DFT results

crystal & space group & theory & remark & result & experiment \\
\hline
monoclinic TiNb$_{3}$Co$_{4}$Ni$_{2}$Al$_{2}$ & Cm, monoclinic & DFT-LDA & doubtful: it includes the strain energy of another functional's geometry & E$_{mix}$ (ref. Ti$_{2}$Co$_{2}$NiAl and Nb$_{2}$Co$_{2}$NiAl, both Cmmm) 16.65 meV per atom & - \\
trigonal TiTaNb & P3m1, trigonal & PBEsol+DMFT & - & long-time d-shell moment in the paramagnet (maximum over sites) 0.198 μB; highest instantaneous on-site magnetic moment of the d electrons 1.745 μB; quasiparticle mass enhancement 1/Z 1.115 & - \\
trigonal W$_{2}$MoSiC$_{4}$ & P3m1, trigonal & PBEsol+DMFT & - & long-time d-shell moment in the paramagnet (maximum over sites) 0.204 μB; highest instantaneous on-site magnetic moment of the d electrons 1.761 μB; quasiparticle mass enhancement 1/Z 1.068 & - \\
zincblende boron phosphide & - & HSE & - & unit cell dimension a 4.524 angstrom; density 2.998 g/cc; ⟨d$_{NN}$⟩ 1.959 angstrom; minimum distance from P to its nearest neighbors 1.959 angstrom; maximum first-shell bond length around phosphorus 1.959 angstrom & a = 4.538 Å, density 2.97 g/cm³ (cubic, theoretical density) \\
monoclinic Ba$_{2}$CaPb$_{3}$S$_{6}$ & C2/m, monoclinic & B1WC & - & computed band gap 2.47 eV & - \\
tetragonal WIr$_{2}$Ga & P4/mmm, tetragonal & GGA-PBEsol & - & density 18.61 g/cc; ⟨d$_{NN}$⟩ 2.660 angstrom; unit cell dimension a 2.815 angstrom; cell length c 7.184 angstrom; ⟨d$_{NN}$⟩ (W site, 12-fold coordination) 2.754 angstrom & - \\
orthorhombic MgPb$_{2}$S$_{3}$ & Immm, orthorhombic & BLYP & - & formation energy per atom -0.98 eV/atom & - \\
Ni5Ag & Cmmm & GGA-PBEsol & - & bulk modulus B 201 GPa & - \\
trigonal RbAg$_{3}$TeSe & P3m1, trigonal & HSE & - & ω$_{max}$(Γ) of the simulation cell 243.6 cm-1 & - \\
MgPd3Ag2 & P-3m1 & EAM (force field) & without LO-TO splitting & highest-frequency Γ mode without LO–TO splitting 334 cm-1 & - \\
rhombohedral CaSb$_{2}$TiO$_{6}$ & R3, rhombohedral & GGA-PBEsol & - & polycrystalline shear modulus in the Voigt-Reuss-Hill approximation 19.88 GPa; modulus of elasticity (Hill average) 52.50 GPa; single-crystal elastic constant C11 121.3 GPa; single-crystal elastic constant C12 86.36 GPa; single-crystal elastic constant C13 14.18 GPa; single-crystal elastic constant C33 49.33 GPa & - \\
Ni2CuSn & I-4m2 & GGA-PBEsol & - & resistivity ρ at 300 K 8.9 micro-ohm cm & - \\